Calculated properties

Cs2PuCl6 in P-3m1, +2.4% biaxial strain in the (11-20) plane by SCAN+rVV10 → maximum local spin moment 4.254 μB
hexagonal vanadium ditelluride (VTe2) in #187, +1% (0001) biaxial strain by r²SCAN → maximum local spin moment 1.203 μB